{"compound": "tetragonal Sr2Ag4InAl3", "space_group": "P-4m2, No. 115", "method": "r2SCAN", "Bader partial charge averaged over Sr sites [e]": 1.40, "Bader partial charge averaged over Ag sites [e]": -1.28, "Bader partial charge averaged over In sites [e]": -0.04, "Bader partial charge averaged over Al sites [e]": 0.79}
{"compound": "orthorhombic Mn2Al", "space_group": "Cmcm, No. 63", "method": "r2SCAN", "Bader partial charge averaged over Mn sites [e]": -0.18, "Bader partial charge averaged over Al sites [e]": 0.37}